According to RPBE//r2SCAN+rVV10, the reaction BH* → B* + H* (decomposition of an adsorbed fragment; the group's H moves to a surface Ge atom that is two bonds from its site) bridging the two atoms of one dimer (Ge and Ge) on otherwise clean Ge(001)-(2×1) surface (2.56 nm² cell) (remark: not checked against measurements) has a reaction energy of 0.27 eV.

According to scalar-relativistic CCSD(T), a free pair of neutral boron and tellurium atoms (lowest electronic state found, head-on collision, by centre-of-mass energy) (remark: not checked against measurements) has a distance of closest approach (at 1 eV) of 1.517 Å, a distance of closest approach (at 3 eV) of 1.459 Å, a distance of closest approach (at 10 eV) of 1.326 Å, a distance of closest approach (at 30 eV) of 1.128 Å, a distance of closest approach (at 100 eV) of 0.852 Å and a distance of closest approach (at 300 eV) of 0.622 Å.